{"compound": "film of Ag(111) (Fm-3m) on Re(0001) (P6_3/mmc)", "method": "r²SCAN+rVV10", "work of separation (WoS) [J m-2]": 3.27, "shortest film–substrate distance [Å]": 2.91, "V_CPD [eV]": -0.35}
{"compound": "2D heterostructure MoSTe/PtSeTe", "method": "r²SCAN+rVV10", "areal binding energy [meV/Å^2]": 15.74, "separation between the two sheets [Å]": 3.902, "interfacial dipole [eV]": -0.112}